Calculated properties

Sn8Te5S3 in Cm, monoclinic by r2SCAN+rVV10 => hole conductivity effective mass (directional harmonic mean) 0.425 mₑ, enthalpy of mixing ΔH_mix from the Pnma end members SnS and SnTe 31.67 meV atom⁻¹
Zn2SnGeO6 in R3, rhombohedral by rigid-ion Morse (force field) => transverse sound velocity v_t of the polycrystalline aggregate 4.002 km/s, elastic Debye temperature θ_D 611.8 K
TaW2SnS8 in Cm, sheet, 2 layers by r2SCAN+D3(BJ) => E_vac − E_F 5.97 eV
PbCd5S2Se4 in Cm, neutral Pb interstitial, 36-atom cell, from the pure elements by LDA (remark: doubtful: it includes the strain energy of another functional's geometry) => ΔE_f 1.32 eV
(11-20) 2H-barium nickelate surface in P63/mmc, hexagonal, 5.6 Å thick film by optB88-vdW (remark: doubtful: it includes the strain energy of another functional's geometry) => surface energy per unit area 1.19 J/m^2
Zr3SSe3Te2 in P3m1, As substituting for Te (site 1 of 2), 1 in 8 by MS-PBEl => density of electronic states g(E) within roughly 0.4 eV on either side of the Fermi level 0.214 states/eV per atom
Li2CoGeS4 in Pc, monoclinic, neutral S self-interstitial, 32-atom simulation cell, with respect to the elemental phases by GGA-PBEsol => ΔE_f 1.00 eV
MoPt2SiGe2 in Pmc21, neutral Ge vacancy (next to 2 Ge, 1 Mo and 5 Pt), 24-atom cell by r²SCAN => average outward displacement of the defect's nearest neighbors -0.051 Å, maximum host-atom displacement 0.111 Å
(100) In5GaP6 surface in C2, monoclinic, 12.3 Å thick film by HSE => ionisation energy 5.59 eV
K3Na3Cd3SnPb2S12 in C2, monoclinic by GGA-PBEsol (remark: doubtful: it relaxed to a cell whose proportions differ from the given one's by over 8%) => formation energy per atom -0.72 eV atom⁻¹
Co7Si in Fm-3m, cubic, Sb atom occupying a Si lattice site, 1-in-4 replacement by GGA-PBEsol => substitutional energy 1.70 eV
(100) Sc2ZrIn surface in I-4m2, tetragonal, 8.7 Å thick film by LDA => E_vac − E_F 3.12 eV